Compound & Symmetry & Case & Theory & Result \\
\hline
trigonal Pb$_{2}$SrTe$_{3}$ & P$\bar{3}$m1, trigonal & - & r2SCAN meta-GGA & m$_{h}$* (harmonic average over directions) 0.267 mₑ; median optical transition energy 3.218 eV \\
tetragonal GaCu$_{2}$AgTe$_{4}$ & I$\bar{4}$2m, tetragonal & biaxially strained by +1% in the (001) plane & r2SCAN meta-GGA & lattice parameter along the a axis 6.160 Å; cell length c 11.67 Å; calculated density 6.115 g/cm^3; mean distance to the closest neighbouring atom 2.591 Å; distance from tellurium to the closest atom in its first coordination shell 2.559 Å; distance from Te to its farthest first-shell neighbor 2.737 Å \\
monoclinic SnSrP$_{2}$O$_{8}$ & C2/m, monoclinic & - & SevenNet-l3i5 (machine-learned potential) & K$_{0}$ 65 GPa \\
trigonal Sn$_{2}$Au$_{2}$YCa & P$\bar{3}$m1, trigonal & keeping the CaYCu$_{2}$Sn$_{2}$ lattice & HSE06 hybrid DFT & electronic DOS in a window of about ±0.2 eV centered on the Fermi energy 0.387 states/eV per atom \\
cubic InLiCs$_{2}$Cl$_{6}$ & Fm$\bar{3}$m, cubic & keeping the Cs$_{2}$LiFeCl$_{6}$ lattice & evGW@r2SCAN & calculated minimum vertical band gap 6.327 eV \\
tetragonal Ru$_{2}$MoTi & P4/mmm, tetragonal & (100) plane strained biaxially by +1.6%, remaining dimensions unchanged & GGA-PBEsol & ⟨v$_{F}$⟩ 4.219 10⁵ m/s; E(ε) − E(0) 12.78 meV/atom; avg. in-plane stress (+ = tension) 9.159 GPa \\
trigonal Ir$_{3}$Si$_{2}$ & P$\bar{3}$m1, trigonal & (0001) plane strained biaxially by +2%, remaining dimensions unchanged & r2SCAN meta-GGA & electronic DOS in a window of about ±0.2 eV centered on the Fermi energy 0.204 states/eV per atom; E(ε) − E(0) 21.36 meV/atom; avg. in-plane stress (+ = tension) 11.55 GPa \\
orthorhombic Al$_{5}$NPAs$_{3}$ & Imm2, orthorhombic & - & mBJ & calculated minimum vertical band gap 1.681 eV \\
trigonal Co$_{5}$Ir$_{2}$Ag$_{3}$ & P3m1, trigonal & - & r2SCAN meta-GGA & magnetization M 1.09 μ_B/atom \\
monoclinic HgCd$_{2}$Mg$_{3}$Te$_{6}$ & Cm, monoclinic & -3% uniaxial strain parallel to [100] & HSE06 hybrid DFT & lattice parameter along the a axis 16.52 Å; b lattice parameter 4.651 Å; cell length c 11.08 Å; calculated density 5.118 g/cm^3; mean distance to the closest neighbouring atom 2.801 Å; distance from tellurium to the closest atom in its first coordination shell 2.784 Å \\
orthorhombic TlZr$_{5}$ & Cmmm, orthorhombic & - & GGA-PBEsol & volume 21.9 A^3/atom \\
monoclinic Pb$_{2}$Fe$_{2}$Ca$_{2}$C & C2/m, monoclinic & biaxially strained by -4.5% in the (001) plane & GGA-PBEsol & volume 18.9 A^3/atom \\
cubic Si$_{3}$As$_{4}$ & P$\bar{4}$3m, cubic & -3% uniaxial strain parallel to [111] & r2SCAN meta-GGA & frequency of the lowest Γ-point optical mode (negative values denote imaginary frequencies) 101.5 cm-1 \\
Cu2ZnSnSe2Te2 & C2 & +0.75% uniaxial strain along [001] & r2SCAN meta-GGA & distance from Se to its farthest first-shell neighbor 2.613 Å; avg. transverse strain ε$_{T}$ -0.282 % \\
trigonal TaTiSTe$_{3}$ & P3m1, trigonal & keeping the ZrTaSTe$_{3}$ lattice & HSEsol & electronic DOS in a window of about ±0.2 eV centered on the Fermi energy 0.522 states/eV per atom \\
cubic VTlAgF$_{6}$ & F$\bar{4}$3m, cubic & (111) plane strained biaxially by -4.5%, remaining dimensions unchanged & r2SCAN meta-GGA & mean distance to the closest neighbouring atom 2.005 Å; distance from vanadium to the closest atom in its first coordination shell 1.834 Å; distance from V to its farthest first-shell neighbor 1.843 Å \\